Simulation summary

CuPt (P4/mmm) by DFT (LDA) -> theoretical VBM–CBM gap 0.00 eV
wurtzite lithium fluoride, +1% biaxial strain in the (11-20) plane by RPBE -> theoretical VBM–CBM gap 7.99 eV; vs measured: unstrained LiF (Fm-3m): band gap = 13.6 eV (direct)
Rb₅AgSe₃ (P6̄2m) by DFT (LDA) -> theoretical VBM–CBM gap 0.66 eV
Hf₂CoRu₂Si₄ (Imm2) by DFT-PBEsol -> theoretical VBM–CBM gap 0.00 eV
Mo4SeTe7 (P3m1) by HSE06@PBE -> theoretical VBM–CBM gap 0.89 eV
Mg₃ZnO₄ (R3̄m) by revPBE -> theoretical VBM–CBM gap 3.49 eV
BaSrHf₂O₆ (P4/mmm), -1% biaxial strain in the (001) plane by HSE06@PBE -> theoretical VBM–CBM gap 5.36 eV
Sn₃SiGe₄ (R3), +2% biaxial strain in the (0001) plane, other dimensions held by DFT-PBE -> theoretical VBM–CBM gap 0.00 eV